Calculated properties

Q: What does transition-state theory on rev-vdW-DF2//r2SCAN+rVV10 give for the etch step (*O)2SiF2 + H2O(g) + H2O(g) → (*O)SiF2(OH) + *OH + H2O(g) (H2O breaking the Si-O back bond, with a second H2O as the proton's relay; once the site has reacted with 1 HF) on OH-terminated amorphous SiO₂ (4.1 OH nm⁻²) (reacting Si: initial d(Si-F) = 1.57, 1.58 Å, d(Si-O) = 1.60, 1.61 Å, 1.61 Å bond broken, 1.45 nm² supercell) (remark: r2SCAN+rVV10 missed its lab check on barriers; one patch of a glass that a learned potential made; one site of one small amorphous model; the surface is metastable, as it has a lower form)?
A: The log₁₀ of the surface reaction rate constant k (s⁻¹) from the adsorbed state at 25 °C is -3.0, the log₁₀ of the surface reaction rate constant k (s⁻¹) from the adsorbed state at 250 °C is 2.7 and the log₁₀ of the surface reaction rate constant k (s⁻¹) from the adsorbed state at 600 °C is 5.7.

Q: What does transition-state theory on rev-vdW-DF2//r2SCAN+rVV10 give for the reaction N-H* + Ru(EtCp)2 → N-Ru(EtCp)* + EtCpH (first ligand exchange) on β-Si₃N₄(0001), surface coverage 6.0 NH₂ nm⁻² and 6.0 NH nm⁻² (periodic surface cell, 1.50 nm²) (remark: r2SCAN+rVV10 missed its lab check on barriers)?
A: The log10 k (s⁻¹) for barrier crossing from the adsorbed state, 100 °C is -24.3, the log10 k (s⁻¹) for barrier crossing from the adsorbed state, 200 °C is -16.5, the log10 k (s⁻¹) for barrier crossing from the adsorbed state, 300 °C is -11.4 and the log10 k (s⁻¹) for barrier crossing from the adsorbed state, 400 °C is -7.9.

Q: What does transition-state theory on r2SCAN+rVV10 give for the etch step (*Si)SiCl3 + Cl(g) → *Si• + SiCl4(g) (Cl• breaking the last Si-Si back bond; once the site has reacted with 2 Cl2) on Si(100)-(2×1) surface with every surface dimer terminated by one Cl per atom (1.18 nm^2 surface supercell) (remark: this method missed its lab check on barriers; includes the strain of a crowded layer; semilocal DFT tends to lower or remove radicals' barriers)?
A: The log10 k (k in s⁻¹) at 25 °C, starting from the adsorbed state is 5.1, the log10 k (k in s⁻¹) at 250 °C, starting from the adsorbed state is 8.2 and the log10 k (k in s⁻¹) at 600 °C, starting from the adsorbed state is 9.9.

Q: What does transition-state theory on rev-vdW-DF2//r2SCAN+rVV10 give for the etch step (*Si)2(*SiH)GeF + HF(g) + H2O(g) → (*Si)2GeF2 + *SiH2 + H2O(g) (HF breaking the Ge-Si dimer bond, with H2O as the proton's relay) on Si₀.₅Ge₀.₅(100)(2×1) with one H per dimer atom (bonded neighbors of one Ge in the initial state: F (1.76 Å), Si (2.40 Å), Si (2.41 Å), Si (2.45 Å), lateral cell area 1.22 nm²) (remark: r2SCAN+rVV10 missed its lab check on barriers; one random arrangement of the alloy)?
A: The log10 k (k in s⁻¹) at 25 °C, starting from the adsorbed state is -11.6, the log10 k (k in s⁻¹) at 250 °C, starting from the adsorbed state is -1.6 and the log10 k (k in s⁻¹) at 600 °C, starting from the adsorbed state is 3.6.

Task: estimate the transition-state theory on r2SCAN+rVV10 result for the reaction GeH3* → GeH2* + H* (decomposition of an adsorbed fragment; the group's H moves to a surface Ge atom that is bonded to its site, and its Ge atom bonds to a surface Ge atom that is bonded to its site) at neighbouring atoms of two dimers in one row (Ge-GeH3 and Ge-H) on Ge(001) 2×1 surface without co-adsorbates (periodic surface cell, 2.56 nm²) (remark: this method missed its lab check on barriers; a state with two lone dangling bonds may have a lower, spin-polarized form).
Answer: log10 k (k in s⁻¹) at 300 °C 8.5, log10 k (k in s⁻¹) at 400 °C 9.0 and log10 k (k in s⁻¹) at 500 °C 9.5

Q: What does transition-state theory on rev-vdW-DF2//r2SCAN+rVV10 give for the reaction BH3(g) → BH2* + H* (dissociative adsorption; BH2 goes to the C atom and H to the Si atom) at an atom of a step's edge and a top atom bonded to it (bare Si and bare C) on otherwise hydrogen-terminated 4H-SiC(0001̄) surface with steps one bilayer high (periodic surface cell, 2.62 nm²) (remark: r2SCAN+rVV10 missed its lab check on barriers)?
A: The log10 k (s⁻¹) for barrier crossing from the adsorbed state, 1100 °C is 12.2, the log10 k (s⁻¹) for barrier crossing from the adsorbed state, 1350 °C is 12.3 and the log10 k (s⁻¹) for barrier crossing from the adsorbed state, 1600 °C is 12.3.